Simulation summary

vdW-DF2 gives B2 cesium chloride a zone-center transverse-optic mode frequency ω_TO of 93.1 1/cm. When it is measured, the zone-centre TO phonon is 99 cm⁻¹ (infrared reflectivity oscillator fit).
DFT (PBE) gives B20 RuGe (No. 198) a length of lattice vector a of 4.892 Å. When it is measured, a = 4.846 Å (FeSi type, x-ray diffraction).